DFT results

Compound & Symmetry & Method & Result \\
\hline
La$_2$YHfAs$_4$ & P2/m & r2SCAN+rVV10 & energy width ΔE of the hyperbolic window 0.00 eV; mean interband ε″ (800–2500 nm) 2.7 \\
KNaCmF6 & P-3 & r2SCAN shifted to the HSE06 gap & n(0) 1.71; high-frequency dielectric constant 2.91; n(589 nm) 2.05; double refraction at long wavelengths 0.060; birefringence at a wavelength of 589 nm 0.236; optical absorption edge at 1 μm⁻¹ (direct transitions only) 2.20 eV \\